DFT results

We ran PBEsol on a Sr-for-Ca substitution (Sr(Ca)) in CaCo3Ga2 (P6/mmm) (sublattice concentration 1/6) and found that its lattice constant a is 5.154 Å, its lattice constant c is 3.793 Å, its mean distance from the doped site to its 18 nearest neighbours is 3.155 Å and its change in volume per atom is 0.797 %.
We ran DD-RSH-CAM on a P-for-Se substitution (P(Se)) in Hf2S4Se2Sn (P-3m1) (sublattice concentration 1/8) and found that its calculated gap between filled and empty levels is 0.000 eV.
We ran r2SCAN+rVV10 on a Sb-for-Te substitution (Sb(Te)) (site 2 of 5) in Mo3Se3Te5W (P1) (sublattice concentration 1/10) and found that its lattice constant a is 3.462 Å, its lattice constant b is 5.999 Å, its lattice constant c is 14.04 Å, its mean distance from the doped site to its 3 nearest neighbours is 2.771 Å and its change in volume per atom is -0.844 %.
When a neutral O monovacancy (V(O)) (next to 1 Cu) in CuO3Y (Pnma) (relative to the pure elements, supercell of 40 atoms) is calculated with r2SCAN+D3(BJ), the formation energy is 1.9 eV.
We ran r2SCAN on the (101) face of scheelite-type BiF4Li (slab thickness = 9.6 Å) and found that its electron affinity is 1.6 eV.
When a (001) thin film of CoGeMo (about 14 Å thick, orientation given in the ordered crystal's axes, with hafnium in place of the outermost molybdenum) is calculated with PBEsol, the calculated band gap is 0.0 eV.
When the (010) face of MoNbW4 (Amm2) (slab thickness = 9.5 Å) is calculated with r2SCAN, the work function is 4.2 eV.
We ran TM on bismuth telluride (Pnma) (remark: doubtful: it includes the strain energy of another functional's geometry) and found that its formation energy is -0.2 eV per atom. Experimentally, Bi2Te3 (R-3m) has a formation enthalpy of -78.24 kJ/mol (298 K).